First-principles data

Formula & Symmetry & Theory & E$_{b}$ (hydrogenic donor) [meV] & Effective donor Bohr radius a$_{D}$ [angstrom] & Static dielectric constant for point-charge screening \\
\hline
sulfur & P3$_{2}$21, No. 154 & r2SCAN+rVV10 & 421.0 & 3.2 & 5.3 \\
SiC$_{3}$ & I$\bar{4}$2d, No. 122 & r2SCAN & 73.3 & 11.6 & 8.4 \\
ordered Hg$_{0.25}$Cd$_{0.75}$Te & P$\bar{4}$3m, No. 215 & r2SCAN+rVV10 & 5.0 & 110.0 & 13.2 \\
Ta3Sb5O16 & P1 & r2SCAN & 7.5 & 18.2 & 47.3 \\
CdBeTe$_{2}$ & I$\bar{4}$2d, No. 122 & r2SCAN+rVV10 & 56.6 & 12.7 & 9.9 \\
PbO & Aem2 & r2SCAN+rVV10 & 3.2 & 54.1 & 49.0 \\
Cd$_{3}$Ga$_{2}$Ge$_{3}$O$_{12}$ & Ia$\bar{3}$d, No. 230 & r2SCAN & 32.62 & 18.9 & 11.6 \\
ordered Mg$_{0.5}$Cd$_{0.5}$As$_{2}$ & P2$_{1}$/c, No. 14 & r2SCAN & 19.0 & 31.3 & 12.1 \\
CdSnF$_{4}$ & C2/c, No. 15 & PBEsol & 30.7 & 11.1 & 22.0 \\
ordered CuIn$_{0.25}$Ga$_{2.75}$As$_{2}$S$_{2}$ & P$\bar{4}$m2, No. 115 & r2SCAN & 7.8 & 74.0 & 12.5 \\
InGeSiAs & I212121 & r2SCAN & 3.7 & 117.3 & 16.5 \\
BaZnSe2 & Pnma & r2SCAN+rVV10 & 22.79 & 23.0 & 13.7 \\
HgCdBe$_{3}$Se$_{5}$ & Cc, No. 9 & r2SCAN+rVV10 & 28.0 & 24.2 & 10.6 \\
ordered Cd$_{0.5}$Zn$_{0.5}$In$_{2}$Se$_{2}$S$_{2}$ & F$\bar{4}$3m, No. 216 & r2SCAN & 7.9 & 65.8 & 13.8 \\
(NH$_{4}$)$_{2}$InCl$_{5}$·H$_{2}$O & Pnma, No. 62 & r2SCAN+rVV10 & 205.17 & 5.6 & 7.0 \\
Bi$_{3}$SbS$_{6}$ & P2$_{1}$/m, No. 11 & r2SCAN+rVV10 & 1.8 & 75.1 & 57.2 \\
HgInGaSnP$_{4}$ & I$\bar{4}$, No. 82 & r2SCAN+rVV10 & 4.1 & 119.5 & 14.7 \\
chalcopyrite cadmium germanium phosphide & - & r2SCAN & 8.3 & 65.5 & 13.2 \\
tin disulfide & R$\bar{3}$m, No. 166 & r2SCAN+rVV10 & 96.9 & 6.3 & 12.0 \\
Y2Se3 & Immm & r2SCAN & 43.4 & 11.4 & 14.4 \\
La2LuGa4AlO12 & Ibca & r2SCAN & 34.25 & 15.3 & 13.6 \\
RbLuO$_{2}$ & R$\bar{3}$m, No. 166 & r2SCAN & 66.18 & 7.8 & 14.0 \\
gallium arsenide & - & r2SCAN & 3.9 & 136.0 & 13.6 \\
pyrite-type CdS$_{2}$ & - & r2SCAN & 56.0 & 10.1 & 13.0 \\
ordered Zn$_{2}$Ga$_{0.5}$Al$_{0.5}$AsSe$_{2}$ & C2, No. 5 & r2SCAN & 15.2 & 45.3 & 10.5 \\
CsRb3InHf2ZrSbO12 & P3m1 & r2SCAN & 50.3 & 9.2 & 15.0 \\
RbBaBiTeO$_{6}$ & F$\bar{4}$3m, No. 216 & r2SCAN+rVV10 & 6.4 & 38.7 & 29.4 \\
monoclinic Ga2S3 & Cc & r2SCAN & 52.6 & 15.0 & 9.2 \\
TaSb$_{3}$O$_{8}$ & Pc, No. 7 & r2SCAN & 10.6 & 20.6 & 32.5 \\
ordered Mg$_{0.2}$Hg$_{0.4}$Cd$_{0.4}$Se & I$\bar{4}$m2, No. 119 & r2SCAN+rVV10 & 5.5 & 97.4 & 13.5 \\
Cd$_{4}$S$_{7}$ & R3, No. 146 & r2SCAN & 79.8 & 7.9 & 11.7 \\
MgAl2GeSb4 & I-42m & r2SCAN+rVV10 & 28.4 & 19.7 & 12.9 \\